## free pair of neutral gallium and iridium atoms, classical trajectories on the repulsive branch of the lowest potential curve found, at the stated c.m. energy
scalar-relativistic ωB97M-V results
remark: not checked against measurements
momentum-transfer cross section (at 100 eV): 4.54 Å²
momentum-transfer cross section (at 300 eV): 2.94 Å²
momentum-transfer cross section (at 1000 eV): 1.67 Å²
momentum-transfer cross section (at 3000 eV): 0.944 Å²

## CNC(CH3)NC adsorbed on Ru(0001)
r2SCAN+rVV10//rev-vdW-DF2 results
remark: the same calculation in rev-vdW-DF2 missed its lab check
formation energy (against CH4(g), NH3(g) and H2(g)): 5.28 eV

## non-crystalline ZrSiO$_{4}$, one He atom, energetically preferred site in one glass model, centered 2.86 Å from the nearest atom of the unperturbed network, closest approach He–O at 2.87 Å
r2SCAN on r2SCAN+rVV10 geometries results
remark: not checked against measurements; a learned potential made the glass
solution energy (from the free gas, negative if bound): 0.01 eV

## N dangling bond (backed by two Si) with S in place of the N near the interface of SiO2 on Si3N4, depth in a-Si$_{3}$N$_{4}$ = 6.0 Å, relative to interface 2
HSE06 results
remark: one site in one model
net spin moment (charge state +1): 1 μB
length of the S atom's shortest bond, to Si (charge state +1): 2.136 Å
intrinsic atomic orbital (IAO) charge of the S atom (charge state +1): -0.15 e
largest Hirshfeld spin of one atom, on S (charge state +1): 0.38 μB

## amorphous TiO2 with 4.1 OH per nm², reaction O-H* + MoCl5 → O-MoCl4* + HCl at a full inhibitor layer of acetic acid (bound by AcOH + OH* → C2H3O2* + H2O; 4.1 per nm²), less one molecule per cell,, 1.46 nm² cell, gas at 10 Pa
transition-state theory on r2SCAN+rVV10 results
remark: not checked against measurements; from a constrained structure, not a true saddle; one patch of a glass that a learned potential made; with estimated vibrations
log10 of the net rate per site in s⁻¹, ignoring competing reactions (250 °C): 4.1
log10 of the net rate per site in s⁻¹, ignoring competing reactions (400 °C): 4.1
log10 of the net rate per site in s⁻¹, ignoring competing reactions (550 °C): 3.8

## gaseous NiFCl⁺, cation of: chlorofluoronickel
ωB97M-V//ωB97X-D3(BJ) results
remark: a ground state's spin is unsure
ground-state spin multiplicity: 4

## IrBr3 in C2/m
optB88-vdW//rev-vdW-DF2 results
remark: has imaginary modes; on a k-mesh that can miss the band edges
calculated band gap: 1.38 eV

## TeH⁻ formation by electron attachment to gas-phase TeHBr with loss of a neutral bromine atom
ωB97M-V//ωB97X-D3(BJ) results
remark: not checked against measurements
thermochemical threshold energy at 0 K: -0.04 eV

## an interstitial O2 molecule in amorphous In-Ga-Zn oxide (In:Ga:Zn = 1:1:2), at a site beside a void where it rests at charge 0 as a triplet O2 molecule, with O bonded to no metal, and O bonded to no metal
HISS results
remark: a learned potential made the glass; not checked against measurements, and a related check on crystals missed; one site in one model; includes a lasting rearrangement of the glass
effective correlation energy U: -0.68 eV

## amorphous hydrogenated silicon nitride (SiN:H) with 20 atomic percent hydrogen (simulation cell Si$_{44}$N$_{62}$H$_{26}$), reaction Si-N + CH3OH → Si-OCH3 + H-N of one molecule with one Si-N bond, cleavage of one typical 1.74 Å bond between the attacked Si (bonded to 1 H, 3 N) and N (bonded to 3 Si, at 111° and 126° to the cleaved bond)
r2SCAN+rVV10 results
remark: this method missed its lab check on reaction energies; the glass is a bond-switching model; the attacked bond doesn't fully break
reaction energy (from the free gas and the empty glass, negative if favourable): 2.10 eV

## R3m-phase InGaZnO$_{4}$ doped on the Ga site at Si/(Si + Ga) = 11.1 at.% (1.4×10²¹ Si atoms/cm³), non-SOC calculation, crystal with distinct Ga and Zn layers, ordered array of charge-neutral dopants, undoped lattice constants from r2SCAN
HSE06 on r2SCAN geometries results
remark: this method missed its lab check
Fermi level above the valence band edge: 4.223 eV
rise of the absorption edge: 1.241 eV
optical effective mass of the electrons: 0.447 m_e
unscreened plasma energy: 2.05 eV

## non-crystalline In–Ga–Zn oxide with [In]:[Ga]:[Zn] = 2:1:2, O atom (neighbours Zn at 1.99 Å (which has 4 O), In at 2.10 Å (5 O), In at 2.17 Å (6 O), In at 2.18 Å (5 O); 2.84 Å from the defect) at an O vacancy (charge +1; the missing O was bonded to 2 In and 1 Zn; nearest metals In at 2.0 Å, In at 2.1 Å, Zn at 2.3 Å, Zn at 2.9 Å and Ga at 3.6 Å)
r²SCAN results
remark: a learned potential made the glass; it may ionize in a larger cell; this form is never the stable one in HSE06
net s spin on the atom (in its PAW sphere): 0.007 electrons
net p spin on the atom (in its PAW sphere): 0.035 electrons